DFT results

SeZn, Ge substituting for Zn, under the most favourable growth conditions for the dopant, Δμ_Ge = 0 eV and Δμ_Zn = -1.23 eV relative to the elemental phases by r2SCAN with HSE06 band edges (remark: not checked against measurements) => energy of formation for net charge +2 with the electron chemical potential at the VBM -0.98 eV, energy of formation for net charge +1 with the electron chemical potential at the VBM -0.04 eV, energy of formation for net charge 0 with the electron chemical potential at the VBM 1.24 eV, defect formation energy at mid-gap 1.17 eV
single aluminum adatom on the clean (100) surface of silicon with a p(2×2) buckled-dimer reconstruction by transition-state theory on rev-vdW-DF2 with r2SCAN+rVV10's prefactor (remark: the same calculation in r2SCAN+rVV10 missed its lab check on barriers) => hopping rate per path in the easiest direction at 25 °C 3.4e+06 s⁻¹, hopping rate per path in the easiest direction at 100 °C 5.4e+07 s⁻¹, hopping rate per path in the easiest direction at 250 °C 1.3e+09 s⁻¹, hopping rate per path in the easiest direction at 400 °C 7.3e+09 s⁻¹
β-N4Si3, Ge substituting for Si, charge -2, atom: Ge with 3 N at 1.94 to 2.01 Å, part of the defect by HSE06 ΔSCF on r2SCAN geometries (remark: such values missed their lab check) => Ge 2p core-level binding energy shift relative to substitutional Ge on the Si site in charge state 0 -2.77 eV
RuAl(110) (clean surface), C atom (bonded to 2 H, N and C; C-N 1.46 Å, C-C 1.52 Å) of intact adsorbed SiH3(NEt2), at a coverage of 1.00/nm² by r2SCAN ΔSCF on r2SCAN+rVV10 geometries (remark: not checked against measurements; at best metastable, as a reacted form is lower) => core-level C 1s binding-energy shift (relative to C bonded to 2 H, N and C in gaseous SiH3(NEt2), after adding the adsorbate-free surface's work function) -1.03 eV, initial-state part of the C 1s shift (relative to C bonded to 2 H, N and C in gaseous SiH3(NEt2), after adding the adsorbate-free surface's work function) 0.95 eV, final-state (screening) part of the C 1s shift (relative to C bonded to 2 H, N and C in gaseous SiH3(NEt2), after adding the adsorbate-free surface's work function) -1.98 eV
fluorinated (-111)-oriented slab of monoclinic HfO2 with 18.3 × 10¹⁴ fluorine atoms per cm², reaction Hf(CO)* + CO(g) → Hf(CO)2* at a top Hf atom (originally bonded to already come out onto the surface, 6.3 Å from its site, and has 6 F), for a reconstructed variant of the surface, lateral cell area 1.31 nm² by rev-vdW-DF2//r2SCAN+rVV10 (remark: not checked against measurements; a state may be metastable; the surface has many rebuilt forms, and lower ones may exist; the surface is metastable, as it has a lower form) => ΔE of ligand uptake -0.51 eV
GaN [P6_3mc, #186], B4 phase, fixed isotropic pressure 4 GPa, tensile axis [0001], all other stresses relaxed, hydrostatic state as the reference for stress and strain by r2SCAN meta-GGA (remark: not checked against measurements) => theoretical tensile strength, taken at the first true-stress peak 39.5 GPa, engineering strain at the peak of the tensile stress–strain curve 15 %
amorphous In-Ga oxide (In:Ga = 3:1), O atom (bonded to 4 In; 3.60 Å from the defect) at an O vacancy (charge +2; the missing O was bonded to 3 In; nearest metals In at 2.3 Å, In at 2.5 Å, In at 2.6 Å, In at 2.6 Å and Ga at 3.5 Å) by r2SCAN meta-GGA (remark: not checked against measurements; a learned potential made the glass; without the cell's charged background, about 0.2 eV higher per unit of positive charge; with the core hole its sign may differ) => initial-state O 1s core-level binding energy shift relative to the O average in the defect-free film 0.45 eV, initial-state contribution to the O 1s binding energy shift, referenced to the same atom with no defect present 0.27 eV
pristine copper (111) substrate, O atom (bonded to C and Si, and to Cu of the surface) of intact adsorbed SiMe3(OMe), at a coverage of 1.14/nm² by PBEsol ΔSCF on r2SCAN+rVV10 geometries (remark: not checked against measurements) => core-level O 1s binding-energy shift (relative to O bonded to C and Si in gaseous SiMe3(OMe), after adding the adsorbate-free surface's work function) -0.53 eV
gaseous FeBr(CO), name: bromo(carbonyl)iron by ωB97X-D3(BJ) => zero-point energy 0.229 eV, lowest harmonic vibrational wavenumber 32 cm⁻¹, highest harmonic vibrational frequency 2139 cm⁻¹
amorphous InGaZnO_x (In/Ga/Zn molar ratio 5/1/3), O atom (neighbours Ga at 1.87 Å (which has 4 O), Zn at 1.88 Å (3 O), Zn at 1.91 Å (4 O); 2.86 Å from the defect) at an O vacancy (charge +2; the missing O was bonded to 2 In and 2 Zn; nearest metals In at 2.4 Å, Zn at 2.5 Å, Zn at 2.5 Å, In at 2.7 Å and Zn at 3.0 Å) by r2SCAN with half a core hole (remark: such values missed their lab check; a learned potential made the glass) => oxygen K-edge absorption threshold shift ΔE relative to the same atom in the absence of the defect -0.05 eV, O K-edge XAS spectral centroid relative to that of the same atom in the absence of the defect 0.04 eV
ligand-exchange pathway from MoCl4 + Al(CH3)3 to Mo(CH3)Cl3 + Al(CH3)2Cl in the gas phase by PW6B95-D3(BJ) on a saddle from the learned potential OrbMol-v2 (remark: not checked against measurements; DFT didn't confirm this saddle) => transition-state electronic energy relative to the separated reactants (triplet path, step 2 of 2) -95.5 kJ/mol
GaInO4Zn [P2/m, #10], P substituting for O, ordered-cation cell, O site, neighbours 2 Ga + 2 Zn, d_avg = 2.03 Å, M = 0 μB (q = +1), M = 1 μB (q = 0), metastable at q = +1 by DD-r2SCAN (remark: one charge is never the lowest (negative U); one vibration describes it poorly; such values missed their lab check) => Huang–Rhys factor in charge state +1, starting from the geometry of charge state 0 40, effective mode energy in charge state +1, one-dimensional +1/0 configuration coordinate 34 meV, effective mode energy in charge state 0, one-dimensional +1/0 configuration coordinate 22 meV, PL band width W(0 K) for hole capture by the 0 state 0.34 eV
the gas-phase dissociative electron attachment e⁻ + SnH2(OMe2) → SnH2⁻ + Me2O by r2SCAN-D4//ωB97X-D3(BJ) (remark: not checked against measurements) => thermochemical threshold at 0 K -0.66 eV
wurtzite GaN with 4.17% Ca and 2.08% Nb on the cation sublattice, stress-free, single Ga45Ca2NbN48 special quasirandom structure, lowest-barrier path found without constraints for polarization reversal in 48 formula units by DFT-LDA (remark: not checked against measurements) => energy barrier to polarisation reversal, ΔEb 110.0 meV per formula unit
Al-doped polar orthorhombic Hf0.5Zr0.5O2 (Pca2₁) with Al on 6.25% of cation sites and charge-compensating vacancies on 1.56% of O sites, film orientation (001), biaxial strain -3%, one Hf15Zr15Al2O63 SQS, switching path: uniform, via tetragonal by DFT (PBEsol) (remark: the same calculation in r2SCAN+rVV10 missed its lab check; real films switch at far lower fields) => intrinsic coercive field for forward switching, from the steepest slope of the energy path 10.7 MV/cm, Ec (intrinsic, max. path slope, backward) 9.5 MV/cm
non-crystalline HfO2 with 6.7 surface OH groups per square nanometer, reaction C3H9OSi* + H2O → C3H10OSi + OH* at a full inhibitor layer of chlorotrimethylsilane (bound by SiMe3Cl + H* → SiC3H9* + HCl; 2.5 per nm²), 1.19 nm² surface unit cell by r2SCAN+rVV10 (remark: one patch of a glass that a learned potential made) => Bader charge of the reacting Hf atom at the transition state 2.76 e, Bader charge of the reacting H atom at the transition state 0.64 e